Calculated properties

According to r2SCAN+rVV10, a (20-1)-oriented surface of Tl3AsS3 (space group Cm) has a surface energy of 0.18 J/m².
At the r2SCAN meta-GGA level, the (211) surface of Sc3Zn3N (space group Fd-3m) shows a surface energy of 1.62 J/m².